Calculated properties

Formula	Symmetry	Functional	E_form [eV/atom]
Ag4CrF7	P21	r2SCAN	-1.8
zircon-type ThGeO4	-	HSEsol	-3.0